DFT results

formula & symmetry & case & method & surface energy per unit area [J m⁻²] \\
\hline
orthorhombic LiP5 & Pna21, No. 33 & (100)-oriented surface, 5.2 Å film & PBE & 0.60 \\